Crystal	System	Theory	Remark	Highest occupied level of the slab (after the step, with any gaseous product gone, relative to vacuum) [eV]	Lowest unoccupied level of the slab (after the step, with any gaseous product gone, relative to vacuum) [eV]	Change in the cell's outward dipole (after the step, with any gaseous product gone, from the surface before the step) [e Å]
amorphous SiO2 surface with 4.1 OH groups per square nanometer	reaction O-H* + Ta(NMe2)5 → O-Ta(NMe2)4* + HNMe2 (first ligand exchange), 1.45 nm² supercell	r2SCAN+rVV10	one patch of a glass that a learned potential made	-4.81	-1.48	0.37